Task: estimate the r2SCAN meta-GGA result for NbCoCuGa (space group F-43m).
Answer: distance to the next valence band of its spin 0.49 eV

Task: estimate the r2SCAN+rVV10 result for Tl$_{3}$In$_{2}$Br$_{5}$ (space group C2/m).
Answer: mean electron mass 0.31 m_e

Q: What does r2SCAN+rVV10 shifted to the HSE06 gap give for Fr2Pd3Te4 (space group Fmmm)?
A: The refractive index at 589 nm (along a) is 4.58, the refractive index at 589 nm (along b) is 4.55 and the refractive index at 589 nm (along c) is 4.17.

Task: estimate the r2SCAN meta-GGA result for Nb$_{5}$Si$_{2}$P (space group I4/mcm).
Answer: states at the Fermi level per eV per atom of its element (Nb 4d) 0.73, states at the Fermi level per eV per atom of its element (Si 3p) 0.11 and states at the Fermi level per eV per atom of its element (P 3p) 0.090

Task: estimate the r2SCAN meta-GGA result for RuCu$_{2}$Zn$_{5}$ (space group I4/mmm).
Answer: absorption of a small sphere in water (400 to 700 nm) 14 μm²/μm³ and absorption of a small sphere in water (700 to 1350 nm) 6.2 μm²/μm³

Task: estimate the r2SCAN meta-GGA result for LaCoPd$_{2}$Ga$_{4}$ (space group R-3m).
Answer: quadrupole coupling size (Co) 8.44 MHz, highest NQR line (Co) 1.81 MHz, field gradient Vzz (Pd) -0.32 ×10²¹ V/m², field gradient's asymmetry (Pd) 0.46, quadrupole coupling size (Pd) 5.09 MHz and highest NQR line (Pd) 1.47 MHz

Task: estimate the r2SCAN meta-GGA result for Y4CuZn2Al (space group R-3m).
Answer: field gradient Vzz (Cu) 1.35 ×10²¹ V/m², field gradient's asymmetry (Cu) 0.00, quadrupole coupling size (Cu) 7.18 MHz, highest NQR line (Cu) 3.59 MHz, field gradient Vzz (Zn) -0.05 ×10²¹ V/m² and field gradient's asymmetry (Zn) 0.00

Q: What does r2SCAN meta-GGA give for YMg3Pt (space group P21/m)?
A: The volume is 22.2 Å³/atom.

Q: What does r2SCAN+rVV10 give for CuHg$_{2}$AlSe$_{4}$ (space group I-4)?
A: The field gradient Vzz (Cu) is -0.56 ×10²¹ V/m², the field gradient's asymmetry (Cu) is 0.00, the quadrupole coupling size (Cu) is 2.96 MHz, the highest NQR line (Cu) is 1.48 MHz, the field gradient Vzz (Al) is -0.26 ×10²¹ V/m² and the field gradient's asymmetry (Al) is 0.00.

Q: What does r2SCAN+rVV10 give for BaAu$_{2}$SiS$_{4}$ (space group I222)?
A: The mean electron mass is 0.34 m_e.

Q: What does r2SCAN+rVV10 give for Li$_{2}$SnBr$_{4}$ (space group C2/m)?
A: The electrons per atom (filled shells, Sn 5s) is 2.0, the band centre from the valence band top (filled shells, Sn 5s) is -4.95 eV, the electrons per atom (filled shells, Sn 5p) is 1.4, the electrons per atom (filled shells, Br 4p) is 5.5 and the band centre from the valence band top (filled shells, Br 4p) is -2.36 eV.

Task: estimate the r2SCAN meta-GGA result for Y$_{2}$WO$_{6}$ (space group P4$_{2}$/mnm).
Answer: energy above hull 95 meV/atom, cohesive energy 6.92 eV/atom, density 6.24 g/cm³ and formation energy with spin-orbit coupling -3.220 eV/atom
As measured, Y2WO6 (P2/c) has a formation enthalpy of -2929 kJ/mol. As measured, Y2WO6 (P21/m) has a density of 6630 kg/m³, or 6.63 g/cm³.

Task: estimate the r2SCAN meta-GGA result for Hf$_{3}$RuAl$_{3}$Si$_{2}$ (space group P-62m).
Answer: mean Bader charge (Hf) 1.43 e, mean Bader charge (Ru) -3.92 e, mean Bader charge (Al) 1.58 e and mean Bader charge (Si) -2.56 e

Q: What does r2SCAN meta-GGA give for TiPd$_{2}$Ag (space group P4/mmm)?
A: The mean interband ε2 from 800 to 2500 nm is 24.

Q: What does r2SCAN+rVV10 shifted to the HSE06 gap give for Cs2Ce2SnS6 (space group C2/m)?
A: The refractive index at 589 nm (along a) is 1.38, the refractive index at 589 nm (along b) is 1.40 and the refractive index at 589 nm (perpendicular to the ab plane) is 2.28.

Task: estimate the r2SCAN+U+rVV10 result for Tl5MnBr8 (space group C2).
Answer: distance to the next valence band of its spin 0.01 eV